DFT results

| Crystal | Space group | Case | Functional | Remark | Result |
|---|---|---|---|---|---|
| hexagonal BaRuO₃ | P6₃/mmc | - | r2SCAN | - | heat of formation -2.02 eV atom⁻¹ |
| orthorhombic PbIBr | Pca2₁ | - | HSE06+D3 | - | volume per atom 34.4 Å3/atom |
| orthorhombic Rb₂VSe₃(111) | Fmmm | - | the study of adsorption in HSE06 (starting from r2SCAN+rVV10's structures) | - | Ead of H using HSE06 0.01 eV |
| monoclinic CaLaGaHfO₆ | Pc | - | HSE06 | - | calculated minimum direct energy gap 6.53 eV; calculated fundamental gap including spin–orbit effects 6.51 eV |
| BaLa7Sb6 | P21 | - | r2SCAN+rVV10 | the magnetic order is undecided | magnetic moment per atom 0.23 Bohr magnetons per atom |
| cubic TiFeIrAl(100) | F-43m | spin-restricted | r2SCAN | may be polar | surface energy 3.42 J m-2 |
| tetragonal Nb₂MoGe₂(201) | P4/mbm | - | r2SCAN | - | surface energy 1.69 J m-2 |
| cubic Mg₇SnTe₈ | F-43m | point defect Hᵢ | the study of a defect (r2SCAN, against HSE06's band edges, with one trapped carrier's self-interaction removed) | - | defect formation energy at mid-gap under the most favorable growth conditions 0.76 eV |
| monoclinic Cu₂CdSiS₄ | Pc | - | r2SCAN | - | shear modulus of elasticity 30 GPa; tensile modulus 80 GPa |
| hexagonal Th₂Cu₃Ag | P6/mmm | point defect V(Cu)⁰ | r2SCAN | - | vacancy-induced Δμ_tot 0.00 μB |
| Ba8Zr3Sb4O24 | Pm-3m | - | r2SCAN | - | B0 138 GPa |
| rhombohedral In₁₅GaO₂₄ | R-3 | - | the study of doping limits (r2SCAN, against HSE06's band edges) | - | p-type doping limit above the VBM 1.10 eV; E_CBM − E_pin for n-type doping -2.08 eV |
| monoclinic TiWN₄H₂ | Pm | - | r2SCAN+rVV10 | - | heat of formation -0.68 eV atom⁻¹ |
| monoclinic BiWSbO₆ | C2 | - | r2SCAN | - | density 7.97 g/cc; decomposition energy (negative if stable) 13 meV per atom; crystal binding energy relative to isolated atoms 5.14 eV atom⁻¹ |
| orthorhombic LaTh₂GeSi₄ | Amm2 | - | HSE06 | - | density 7.28 g/cc; decomposition energy (negative if stable) 38 meV per atom |
| tetragonal LaAl₄ | I4/mmm | - | r2SCAN | - | volume per atom 21.2 Å3/atom |